Simulation summary

wurtzite Al0.67Sc0.33N with 2.08% Zn on the cation sublattice and 2.08% O on the anion sublattice, stress-free, one quasi-random Al31Sc16ZnN47O cell, single domain by DFT-LDA (remark: not checked against measurements) → piezoelectric constant e33 3.18 C/m², piezoelectric constant e31 -0.85 C/m², piezoelectric constant e15 -0.27 C/m², piezoelectric constant e31,f of a clamped film -3.43 C/m²